Computed values

[LDA] monoclinic Sc4AlYN6 in Cm, no. 8: mixing energy relative to YSc2N3 and AlSc2N3 in the C2/m structure = 10.48 meV atom⁻¹